Calculated properties

At the r2SCAN level, CaInN (P4/nmm) shows an electronic density of states near the Fermi level (within about 0.2 eV) of 0.118 states/eV per atom.